DFT results

Crystal  Space group  Functional  Result
Sr2Au6Zn3  R-3c  r2SCAN meta-GGA  interband ε2 (0.5 eV) 89; interband ε2 (0.75 eV) 46; interband ε2 (1 eV) 26; interband ε2 (1.25 eV) 21; interband ε2 (1.5 eV) 17; interband ε2 (2 eV) 18
Bi1 Cl6 K2 Tl1  R3, rhombohedral  r2SCAN+rVV10 shifted to the HSE06 gap  refractive index at long wavelengths 1.84; electronic permittivity 3.40; refractive index at 589 nm 1.91; birefringence at long wavelengths 0.014; birefringence at 589 nm 0.014; Abbe number 17